Calculated properties

Ti2IrBe (No. 225) by r²SCAN => formation energy from the elements -0.51 eV per atom
Sc17RuTaMo2O36 (P1) by r²SCAN => formation energy from the elements -3.42 eV per atom
Pd13Si2 (No. 2) by r²SCAN => formation energy from the elements -0.30 eV per atom
Cd19Te15Se4 (P3) by r2SCAN+rVV10 => formation energy from the elements -0.53 eV per atom